ZrWN2 (P-6); r²SCAN (remark: doubtful); formation energy: -1.17 eV/atom